DFT (r2SCAN) predicts that ReTi₂Zr₆(112̄3) (R3̄) has a workfunction of 3.55 eV.